Computed values

Q: What does PBEsol give for Ge<sub>7</sub>C<sub>3</sub> (Imm2)?
A: The lowest optical phonon at the zone centre (negative if imaginary) is 56.72 cm⁻¹.

Q: What does PBEsol give for HgMn<sub>3</sub>S<sub>2</sub>Te<sub>2</sub> (R3m) (remark: not the ground state)?
A: The lowest optical phonon at the zone centre (negative if imaginary) is 21.33 cm⁻¹.

Task: estimate the GFN1-xTB (tight binding) result for WZrMo<sub>2</sub>S<sub>8</sub> (P-6m2) (remark: doubtful: it relaxed to a cell whose proportions differ from the given one's by over 8%).
Answer: lowest optical phonon at the zone centre (negative if imaginary) 15.47 cm⁻¹

Task: estimate the PBEsol result for Al<sub>3</sub>Ga<sub>2</sub>Sb<sub>2</sub>As<sub>3</sub> (Cm) (biaxial ε<sub>∥</sub> = +1%, (001) plane).
Answer: lowest optical phonon at the zone centre (negative if imaginary) 51.35 cm⁻¹

Q: What does PBEsol give for CuNbO<sub>3</sub> (C2/m) (+3% biaxial strain in (100), no Poisson relaxation)?
A: The lowest optical phonon at the zone centre (negative if imaginary) is 46.64 cm⁻¹.

Q: What does PBEsol give for aluminium antimonide (AlSb) (biaxial ε<sub>∥</sub> = +2.4%, (110) plane)?
A: The lowest optical phonon at the zone centre (negative if imaginary) is 294.8 cm⁻¹, the mean lattice thermal conductivity at 300 K is 40.78 W/(m K) and the mean lattice thermal conductivity at 300 K with a single isotope of each element is 42.33 W/(m K).
When unstrained AlSb (zincblende, F-43m) is measured, the thermal conductivity is 57 W/(m K) (298 K).

Q: What does PBEsol give for zinc monoselenide (ZnSe) (R3m)?
A: The lowest optical phonon at the zone centre (negative if imaginary) is 35.87 cm⁻¹, the mean lattice thermal conductivity at 300 K is 15.00 W/(m K), the lattice thermal conductivity across the c axis at 300 K is 15.29 W/(m K) and the mean lattice thermal conductivity at 300 K with a single isotope of each element is 15.67 W/(m K).
As measured, ZnSe (F-43m) has a thermal conductivity of 18 W/(m K) (polycrystal, CVD) and a thermal conductivity of 0.19 W/(cm K) (298 K).

Q: What does r2SCAN give for RbPbSbCl<sub>6</sub> (P312) (0.5 GPa)?
A: The lowest optical phonon at the zone centre (negative if imaginary) is -40.56 cm⁻¹, the mean electronic relative permittivity is 3.195, the long-wavelength refractive index (mean over directions) is 1.788 and the birefringence (extraordinary less ordinary index) is -0.170.

Task: estimate the PBEsol result for Tl<sub>3</sub>Cd<sub>2</sub>Cl<sub>7</sub> (I4/mmm).
Answer: lowest optical phonon at the zone centre (negative if imaginary) -33.42 cm⁻¹, mean electronic relative permittivity 4.139 and long-wavelength refractive index (mean over directions) 2.034

Q: What does AM05 give for HfNbO4 (I-4m2, No. 119)?
A: The lowest optical phonon at the zone centre (negative if imaginary) is 125.0 cm⁻¹.

Task: estimate the r2SCAN result for ordered Sr<sub>0.5</sub>Ca<sub>1.5</sub>Zn (P4mm).
Answer: lowest optical phonon at the zone centre (negative if imaginary) 45.95 cm⁻¹

Task: estimate the r2SCAN result for BaMgAl (I4/mmm) (+1% uniaxial deformation along [110]).
Answer: lowest optical phonon at the zone centre (negative if imaginary) 68.32 cm⁻¹

Q: What does r2SCAN give for Al<sub>4</sub>N<sub>3</sub>P (Cm) (+1.5% [010]/[100] shear strain)?
A: The lowest optical phonon at the zone centre (negative if imaginary) is 159.9 cm⁻¹.

Q: What does r2SCAN give for AgInTe2 (I-42d) (at 1 GPa)?
A: The lowest optical phonon at the zone centre (negative if imaginary) is 26.09 cm⁻¹.

Q: What does r²SCAN+D3(BJ) give for PtPdTe<sub>3</sub>S (P3m1)?
A: The lowest optical phonon at the zone centre (negative if imaginary) is 40.74 cm⁻¹.

Q: What does PBEsol give for Hf<sub>4</sub>C<sub>2</sub>AsSe (P-6m2)?
A: The lowest optical phonon at the zone centre (negative if imaginary) is 76.84 cm⁻¹, the resistivity from phonons at 300 K (in the basal plane) is 18.86 μΩ cm, the resistivity from phonons at 300 K (along c) is 41.34 μΩ cm, the electron-phonon coupling constant λ is 0.293 and the electrons' mean free path at 300 K is 8.848 nm.

Task: estimate the r2SCAN result for SrPtTeO<sub>6</sub> (P312) (-4.5% biaxial strain in (0001), no Poisson relaxation).
Answer: lowest optical phonon at the zone centre (negative if imaginary) 147.1 cm⁻¹, mean electronic relative permittivity 3.956, long-wavelength refractive index (mean over directions) 1.989 and birefringence (extraordinary less ordinary index) -0.301

Q: What does HSE06 give for niobium gallium carbide MAX phase (biaxial ε<sub>∥</sub> = +0.75%, (0001) plane)?
A: The lowest optical phonon at the zone centre (negative if imaginary) is 84.36 cm⁻¹.

Task: estimate the BEEF-vdW result for YPt<sub>2</sub>Li (I4/mmm).
Answer: lowest optical phonon at the zone centre (negative if imaginary) 88.74 cm⁻¹

Task: estimate the PBEsol result for ordered Zn<sub>0.25</sub>Hg<sub>0.75</sub>Te (R3m).
Answer: lowest optical phonon at the zone centre (negative if imaginary) 19.14 cm⁻¹ and lattice thermal conductivity across the c axis at 300 K 1.643 W/(m K)

Q: What does r2SCAN give for Au<sub>3</sub>CuCl<sub>4</sub> (I-42m) (cell parameters taken from Ag<sub>3</sub>CuCl<sub>4</sub>)?
A: The lowest optical phonon at the zone centre (negative if imaginary) is -81.65 cm⁻¹.

Q: What does PBEsol give for NiSi2 (Fm-3m) (+1.5% biaxial strain in the (110) plane)?
A: The lowest optical phonon at the zone centre (negative if imaginary) is 288.4 cm⁻¹.

Task: estimate the r²SCAN+D3(BJ) result for Bi2Sb2S3 (R-3m).
Answer: lowest optical phonon at the zone centre (negative if imaginary) 27.49 cm⁻¹

Q: What does B3LYP give for Rb<sub>2</sub>PtSe<sub>2</sub> (Immm) (biaxial ε<sub>∥</sub> = +2.4%, (100) plane)?
A: The lowest optical phonon at the zone centre (negative if imaginary) is 39.84 cm⁻¹.